Simulation summary

FeCo2Pt in P2/m / PBEsol / density of states within about 0.2 eV of the Fermi level: 0.911 states/eV per atom / mean Fermi velocity: 2.977 10⁵ m/s / spin polarisation near the Fermi level: -59.50 % / largest spin moment on one atom: 2.660 μB